MACE-MPA-0 (machine-learned potential) predicts that Cd₃HgZnSTe₄ (Cm) has an aggregate shear-wave velocity V_S of 1.577 km/s and a θ_D from the mean sound velocity of 164.0 K. PET-MAD-S 1.6 (machine-learned potential) gives Mg2SeS3 (Pm) an aggregate shear-wave velocity V_S of 2.633 km/s and a θ_D from the mean sound velocity of 316.9 K. PET-OMat-S+D3(BJ) (machine-learned potential) gives Al₃GaS₆ (P1) an aggregate shear-wave velocity V_S of 3.216 km/s and a θ_D from the mean sound velocity of 383.4 K. MACE-MPA-0 (machine-learned potential) gives Sr₄PbTe₄Se (Cm) an aggregate shear-wave velocity V_S of 2.048 km/s and a θ_D from the mean sound velocity of 204.6 K.